Crystal & Space group & Case & Functional & Remark & Result \\
\hline
La₂MgO₆V & R3̄ & neutral magnesium-on-lanthanum antisite defect (Mg_La), supercell of 30 atoms & r2SCAN meta-GGA & - & net spin moment of the cell 2 μB; largest spin moment on one atom 0.822 μB \\
stannite Cu2HgGeS4 & I-42m & Mo substituting for Hg, 1 in 4 & TM & doubtful: the moment doesn't fit the electron count, so bands are partly filled on this k-mesh & net spin moment of the cell 1.78 μB; largest spin moment on one atom 1.002 μB \\
K2HN3C3O3 & Cmcm & neutral H interstitial, 24-atom cell & r2SCAN+rVV10 & - & net spin moment of the cell 1 μB; largest spin moment on one atom 0.323 μB \\
MnFeGe & P31m & Pb substituting for Ge (next to 6 Fe and 3 Mn), 1 in 9 & r2SCAN meta-GGA & doubtful & net spin moment of the cell 48.21 μB \\
Al₂InN₃ & Cc & neutral missing nitrogen atom (VN) (site 2 of 3), supercell of 36 atoms & DFT (PBEsol) & - & net spin moment of the cell 0.926 μB; largest spin moment on one atom 0.036 μB \\
Ba₂Lu₂O₅ & Ima2 & neutral lithium interstitial defect (Liᵢ), supercell of 36 atoms & DFT (PBEsol) & doubtful & net spin moment of the cell 0.222 μB; largest spin moment on one atom 0.007 μB \\
hexagonal GaO₃Y & P6₃cm & lead on the gallium site (PbGa), on 1 of 6 sublattice sites & EV93 & - & net spin moment of the cell 1.009 μB; largest spin moment on one atom 0.241 μB \\
Fe₇InN₂ & Fm3̄m & silicon on the indium site (SiIn), on 1 of 4 sublattice sites & HSE06 hybrid DFT & doubtful & net spin moment of the cell 73.36 μB \\